Li₂Pd₂Sn (R3m) | DFT-r2SCAN | crystal density: 7.52 g/cm3 | cohesive energy Ec: 3.50 eV per atom | density of states at the Fermi level: 0.302 per eV per atom
titanium diphosphide (Pnma), no spin | DFT-r2SCAN | crystal density: 4.28 g/cm3 | cohesive energy Ec: 4.70 eV per atom | density of states at the Fermi level: 0.20 per eV per atom; vs lab value: TiP2 (phase not stated): density 4.272 g/cm³ (X-ray)
Fe₂Al₂Si (I4/mmm) | DFT-PBEsol | net magnetization: 0.00 μB per atom
LiScZr2S6 (P-31m) | r²SCAN+rVV10 | crystal density: 3.32 g/cm3 | energy relative to competing phases: 20 meV atom⁻¹ | cohesive energy Ec: 5.50 eV per atom
ScVNiAl (F4̄3m) | DFT-r2SCAN | net magnetization: 0.75 μB per atom
Hg₂TaBr₆ (P1̄) | r²SCAN+rVV10 | cell volume per atom: 29.9 A^3/atom
CsLuS₂ (R3̄m) | DFT-r2SCAN | crystal density: 5.55 g/cm3 | cohesive energy Ec: 4.81 eV per atom
Rb₂NbF₆ (P3̄m1) | DFT-r2SCAN | highest magnetic moment on any atom: 0.48 μB | net magnetization: 0.00 T